freestanding (110)-oriented rutile TiO₂ (P42/mnm) film 6 cation layers thick, (2×1) surface supercell, unpassivated, 2 Sm_Ti + 1 V_O per 38 Å², dopants in the top cation layer / r2SCAN+rVV10 (remark: this method missed its lab check; includes a lasting rearrangement of the host) / segregation energy from the film's middle (negative if favorable) -0.449 eV per Sm